DFT results

- LiPt$_{6}$Cd intermetallic [#123]: GGA-PBEsol V/N 14.9 Å^3/atom
- InAlN$_{2}$ (indium aluminum nitride) [#31]: SevenNet-0 (machine-learned potential) V/N 13.1 Å^3/atom
- PbSb$_{2}$O$_{3}$S$_{3}$ [#8]: MACE-MPA-0 (machine-learned potential) V/N 20.1 Å^3/atom
- CaPbTi$_{2}$O$_{6}$ (calcium lead titanium oxide) [#123]: GGA-PBE V/N 12.1 Å^3/atom
- ReTe$_{2}$ (rhenium telluride) [#205]: MACE-MPA-0 (machine-learned potential) V/N 23.2 Å^3/atom
- SnGe$_{3}$O$_{8}$ [#3]: rev-vdW-DF2 V/N 10.3 Å^3/atom
- Ga$_{2}$TeSe [#186]: PBE+D3(BJ) V/N 27.3 Å^3/atom
- AsP [R3m]: DFT-LDA V/N 18.0 Å^3/atom
- CoNiSi$_{4}$ (cobalt nickel silicide) [#123]: PET-OMat-S (machine-learned potential) V/N 12.9 Å^3/atom
- TaW$_{2}$C$_{3}$ (tantalum tungsten carbide) [#6]: rev-vdW-DF2 V/N 10.8 Å^3/atom
- Co$_{3}$FeNi$_{2}$P$_{4}$ (cobalt iron nickel phosphide) [#6]: GGA-PBE V/N 11.7 Å^3/atom
- AlBP$_{2}$ [#115]: PET-OMat-S (machine-learned potential) V/N 16.0 Å^3/atom